First-principles data

With DFT (r2SCAN), we obtain for the (110) facet of body-centered cubic elemental potassium (thickness t = 18.7 Å) a WF of 2.40 eV. When the (110) surface of K (Im-3m) is measured, the work function is 2.39 eV (single crystal, (110) face). With DFT (PBE), we obtain for the (11-20) facet of trigonal Hf4Al2CN (P-3m1, no. 164) (thickness t = 6.4 Å) a WF of 3.27 eV.